DFT results

1. AuSnSb (space group P3m1, #156), 3 GPa: DFT-HSE06 lowest zone-center optical phonon frequency (negative if imaginary) 97.68 cm⁻¹
2. Hf3CO2 (space group I4/mmm, #139), at the lattice parameters of Hf3CN2: DFT-PBEsol near-Fermi-level density of states (DOS, window half-width ≈ 0.2 eV) 0.402 states/eV per atom, polarization-averaged intraband plasma energy 7.672 eV, free-carrier plasma energy in the ab plane 7.599 eV, intraband plasma frequency ωp (E ∥ c) 7.817 eV, directionally averaged resistivity–mean free path product 6.976 10⁻¹⁶ Ω m², basal-plane ρλ 7.210 10⁻¹⁶ Ω m²
3. Cd5ZnSSe5 (space group R3): DFT-PBEsol lowest zone-center optical phonon frequency (negative if imaginary) 35.98 cm⁻¹
4. YRhIn2 (space group Cmcm), +1.6% biaxial strain in the (100) plane: CHGNet 0.3.0 (machine-learned potential) atomic volume 22.3 Å³ per atom
5. Na4Ag2Br3Cl3 (space group Amm2): AM05 computed VBM–CBM gap 1.96 eV
6. InBP2 (space group Pmc2_1, #26): PET-OMAD-S (machine-learned potential) atomic volume 17.4 Å³ per atom
7. CaMg2Sb2 (space group P-3m1, #164): DFT-HSE06 computed VBM–CBM gap 1.35 eV
8. F (space group R-3m), at 3 GPa: HSE06+D3 atomic volume 12.6 Å³ per atom
9. K3AuSeS (space group R3c, #161): r2SCAN+D3(BJ) ΔHf -1.15 eV/atom
10. BaCa2Zn (space group P4/mmm): DFT-r2SCAN basal-plane ρλ 18.86 10⁻¹⁶ Ω m², ρλ figure of merit for c-axis transport 22.80 10⁻¹⁶ Ω m²
11. TeSe2 (space group C2, #5): rVV10 lowest zone-center optical phonon frequency (negative if imaginary) 99.77 cm⁻¹
12. TaVMn (space group Imma): DFT-PBEsol B0 247 GPa
13. Cs3RbAu2HCl (space group Pm, #6): DFT-r2SCAN (remark: doubtful) hole eff. mass (directional harmonic avg.) 1.181 m_0
14. Cs2PdH6 (space group Fm-3m): DFT-r2SCAN lowest zone-center optical phonon frequency (negative if imaginary) 57.52 cm⁻¹, ⟨ε∞⟩ 2.679, n_avg (long-wavelength limit, mean over directions) 1.637, extraordinary minus ordinary refractive index 0.000
15. ZnGeSe3 (space group R-3, #148): r2SCAN+D3(BJ) ΔHf -0.32 eV/atom
16. TiHf (space group P4/mmm, #123): DFT-r2SCAN near-Fermi-level density of states (DOS, window half-width ≈ 0.2 eV) 1.879 states/eV per atom, average vF 3.134 10⁵ m/s
17. CsRb2InCl4 (space group P2/m): DFT-PBEsol B0 18 GPa
18. MgPd2Cu (space group P4/mmm, #123): DFT-PBEsol near-Fermi-level density of states (DOS, window half-width ≈ 0.2 eV) 0.216 states/eV per atom, average vF 7.719 10⁵ m/s
19. SrGeAs2O8 (space group C2/m, #12), at the lattice parameters of BaGeAs2O8: DFT-HSE06 computed direct band gap 4.933 eV
20. TaMo5Ir2 (space group P-4m2, #115): DFT-HSE06 computed VBM–CBM gap 0.00 eV
21. SnGe (space group P-3m1, #164), under biaxial strain of +1.6% in the (0001) plane: BEEF-vdW computed VBM–CBM gap 0.00 eV
22. Sn3S3Se2Te (space group P3m1, #156), at the lattice parameters of Zr3S3Se2Te: DFT-HSE06 computed VBM–CBM gap 0.00 eV
23. Li2ScO6I (space group R-3, #148), 8 GPa: DFT-PBEsol static dielectric constant ε0 17.8
24. MgPd2Ga (space group Fm-3m, #225): PET-OMAD-S (machine-learned potential) (remark: without LO-TO splitting) highest phonon wavenumber at q = 0 (without LO–TO splitting) 288 cm⁻¹